At the r2SCAN+rVV10 level, an isolated slab with 10 metal-atom layers built from bulk P42/nmc ZrO2 in the (101) orientation (indices based on a 3.6 × 3.6 × 5.2 Å unit cell, bare surfaces) (remark: not checked against measurements) shows a surface stress along the cell's 7.19 Å edge (positive if tensile) of 5.56 N/m, a surface stress perpendicular to the cell's 7.19 Å edge (positive if tensile) of 4.77 N/m and a magnitude of the shear surface stress along the cell's 7.19 Å edge of 0.04 N/m.